Calculated properties

Within r²SCAN+rVV10, rhombohedral Y$_2$InSe (R-3m, rhombohedral) (remark: metallic, and in good metals electrons carry most of the heat) is found to have a B/G ratio of 1.99, a longitudinal sound velocity of 4.44 km s⁻¹, a transverse speed of sound of 2.44 km s⁻¹, a mean acoustic wave velocity of 2.72 km s⁻¹, a θ$_{Debye}$ of 272 K and a minimal lattice thermal conductivity (k$_{min}$) of 0.59 W/mK.
Within r²SCAN, orthorhombic Ba$_2$MgPt$_2$ (Immm, orthorhombic) (remark: metallic, and in good metals electrons carry most of the heat) is found to have a B/G ratio of 2.40, a longitudinal sound velocity of 2.81 km s⁻¹, a transverse speed of sound of 1.46 km s⁻¹, a mean acoustic wave velocity of 1.63 km s⁻¹, a θ$_{Debye}$ of 161 K and a minimal lattice thermal conductivity (k$_{min}$) of 0.35 W/mK.
monoclinic UO$_2$(O$_2$)·4H$_2$O (C2/c, monoclinic) was studied in r²SCAN+rVV10, where its B/G ratio equals 2.16, its longitudinal sound velocity equals 3.40 km s⁻¹, its transverse speed of sound equals 1.82 km s⁻¹, its mean acoustic wave velocity equals 2.03 km s⁻¹, its θ$_{Debye}$ equals 287 K and its minimal lattice thermal conductivity (k$_{min}$) equals 0.88 W/mK.
monoclinic Sr$_2$BiScO$_6$ (P2$_1$/c, monoclinic) was studied in r²SCAN, where its B/G ratio equals 1.82, its longitudinal sound velocity equals 6.22 km s⁻¹, its transverse speed of sound equals 3.50 km s⁻¹, its mean acoustic wave velocity equals 3.90 km s⁻¹, its θ$_{Debye}$ equals 484 K and its minimal lattice thermal conductivity (k$_{min}$) equals 1.3 W/mK.
Within r²SCAN+rVV10, monoclinic Ba$_2$CaAs$_2$ (P2$_1$/c, monoclinic) is found to have a B/G ratio of 2.47, a longitudinal sound velocity of 3.42 km s⁻¹, a transverse speed of sound of 1.76 km s⁻¹, a mean acoustic wave velocity of 1.97 km s⁻¹, a θ$_{Debye}$ of 179 K and a minimal lattice thermal conductivity (k$_{min}$) of 0.36 W/mK.
Within r²SCAN+rVV10, BiAsO3 (P21/c) is found to have a B/G ratio of 1.32, a longitudinal sound velocity of 3.24 km s⁻¹, a transverse speed of sound of 1.99 km s⁻¹, a mean acoustic wave velocity of 2.19 km s⁻¹, a θ$_{Debye}$ of 265 K and a minimal lattice thermal conductivity (k$_{min}$) of 0.66 W/mK.
Within r²SCAN+rVV10, rhombohedral AgMgIn$_4$Se$_8$ (R3m, rhombohedral) (remark: metallic, and in good metals electrons carry most of the heat) is found to have a B/G ratio of 6.25, a longitudinal sound velocity of 3.63 km s⁻¹, a transverse speed of sound of 1.32 km s⁻¹, a mean acoustic wave velocity of 1.50 km s⁻¹, a θ$_{Debye}$ of 151 K and a minimal lattice thermal conductivity (k$_{min}$) of 0.40 W/mK.
Ba3Cu2Zn (P4/mmm) was studied in r²SCAN (remark: metallic, and in good metals electrons carry most of the heat), where its B/G ratio equals 1.95, its longitudinal sound velocity equals 2.80 km s⁻¹, its transverse speed of sound equals 1.55 km s⁻¹, its mean acoustic wave velocity equals 1.73 km s⁻¹, its θ$_{Debye}$ equals 163 K and its minimal lattice thermal conductivity (k$_{min}$) equals 0.33 W/mK.
monoclinic Zr$_3$Fe$_2$Si$_4$ (C2/m, monoclinic) was studied in r²SCAN (remark: metallic, and in good metals electrons carry most of the heat), where its B/G ratio equals 1.55, its longitudinal sound velocity equals 6.80 km s⁻¹, its transverse speed of sound equals 4.01 km s⁻¹, its mean acoustic wave velocity equals 4.44 km s⁻¹, its θ$_{Debye}$ equals 529 K and its minimal lattice thermal conductivity (k$_{min}$) equals 1.3 W/mK.
monoclinic WF$_5$ (C2/c, monoclinic) was studied in r²SCAN+U+rVV10, where its B/G ratio equals 2.40, its longitudinal sound velocity equals 2.58 km s⁻¹, its transverse speed of sound equals 1.33 km s⁻¹, its mean acoustic wave velocity equals 1.49 km s⁻¹, its θ$_{Debye}$ equals 186 K and its minimal lattice thermal conductivity (k$_{min}$) equals 0.51 W/mK.
Within r²SCAN, rhombohedral NaCu$_4$As$_2$ (R-3m, rhombohedral) (remark: metallic, and in good metals electrons carry most of the heat) is found to have a B/G ratio of 2.85, a longitudinal sound velocity of 3.82 km s⁻¹, a transverse speed of sound of 1.87 km s⁻¹, a mean acoustic wave velocity of 2.10 km s⁻¹, a θ$_{Debye}$ of 247 K and a minimal lattice thermal conductivity (k$_{min}$) of 0.66 W/mK.
Within r²SCAN+rVV10, rhombohedral Cu$_3$TaTe$_3$S (R3m, rhombohedral) is found to have a B/G ratio of 1.54, a longitudinal sound velocity of 3.36 km s⁻¹, a transverse speed of sound of 1.98 km s⁻¹, a mean acoustic wave velocity of 2.20 km s⁻¹, a θ$_{Debye}$ of 225 K and a minimal lattice thermal conductivity (k$_{min}$) of 0.48 W/mK.